First-principles data

Crystal  Symmetry  System  Method  Remark  Result  observed
BiMnKCl₆  P312, No. 149  -  DFT-r2SCAN  -  effective mass of electrons 1.19 m_e  -
CuNaSe  P6₃/mmc, No. 194  -  DFT (LDA)  -  lowest zone-center optical phonon frequency (negative if imaginary) 51.71 cm^-1  -
NiTiSi₂  Pmn2₁, No. 31  -  DFT-HSE06  -  atomic volume 13 Å3/atom  -
Ni₄LaMg  F4̄3m, No. 216  (001) in-plane biaxial strain of -3%  PET-OMAD-S (machine-learned potential)  -  atomic volume 14 Å3/atom  -
FePd₂Ni  P4/mmm, No. 123  -  MACE-MPA-0 (machine-learned potential)  -  lowest zone-center optical phonon frequency (negative if imaginary) 123.9 cm^-1  -
SnNi₂Rh  P4/mmm, No. 123  -  PET-OMat-S (machine-learned potential)  -  lowest zone-center optical phonon frequency (negative if imaginary) 103.0 cm^-1  -
Fe₂MnGe₃  Cmmm, No. 65  -  DFT (LDA)  -  atomic volume 14 Å3/atom  -
RbCO  I4/mmm, No. 139  -  r2SCAN+rVV10  -  effective mass of electrons 0.61 m_e  -
NiFe2TiO6  R3  -  DFT-PBEsol  without LO-TO splitting  top zone-centre optical mode 604 cm^-1  -
TaSi₅CGe₅  P3m1, No. 156  -  PET-OMAD-S (machine-learned potential)  without LO-TO splitting  top zone-centre optical mode 724 cm^-1  -
ordered CsZn₀.₅Cd₀.₅As  P4̄m2, No. 115  -  SCAN  -  atomic volume 30 Å3/atom  -
In₂B₃N₅  I4̄m2, No. 119  -  DFT-HSE06  -  effective mass of electrons 0.30 m_e  -
TiV2Cr  Immm  -  DFT-PBEsol  -  incompressibility 185 GPa  -
B₄P₂NSb  P3m1, No. 156  -  DFT-PBEsol  -  R(589 nm) 22.89 %; index of refraction at 589 nm 2.785; k (589 nm) 0.347; index of refraction at 193 nm 2.641; k (193 nm) 3.286  -
AgRu₅W₄  C2/m, No. 12  -  DFT-r2SCAN  -  density 15.19 g/cm^3; mean distance to the closest neighbouring atom 2.642 Å; cell parameter a 13.99 Å; lattice constant b 3.966 Å; c 5.404 Å; ∠(a, c) of the conventional cell 100.3 deg  -
AlGaIn₄As₆  Cm, No. 8  -  DFT-r2SCAN  -  atomic volume 26 Å3/atom  -
Au₄YLa₃Ge₄  C2/m, No. 12  -  optB86b-vdW  -  electronic density of states near the Fermi level (within about 0.4 eV) 0.487 states/eV per atom  -
Al₆MnGe₂  P6̄2m, No. 189  cell parameters taken from MnAl₆Sn₂  DFT-r2SCAN  -  net spin moment 0.1 μB per atom  -
Sn₂FeCa  Cmcm, No. 63  -  DFT-r2SCAN  -  atomic volume 25 Å3/atom  -
ZnSe  R3m, No. 160  (0001) in-plane biaxial strain of +1%  DFT-r2SCAN  -  effective mass of electrons 0.12 m_e  unstrained ZnSe (cubic, F-43m): electron mass = 0.16 m_e
InI3  -  sheet  DFT-r2SCAN  -  mh* (harmonic average over directions) 0.663 m_e  -
TaCa₃O₆  C2/m, No. 12  -  DFT-PBEsol  -  atomic volume 13 Å3/atom  -
Sn₃RuY₃Ge₂  P6̄2m, No. 189  -  DFT-HSE06  -  electronic density of states near the Fermi level (within about 0.2 eV) 0.413 states/eV per atom  -
AuLaSe₂  Pnnm, No. 58  -  MACE-MPA-0 (machine-learned potential)  -  enthalpy of formation -1.3 eV per atom  -